formula; symmetry; system; method; theoretical lowest direct bandgap [eV]
SrCaAsI; Pmm2; -0.5% biaxial strain in the (001) plane; HSE03; 1.526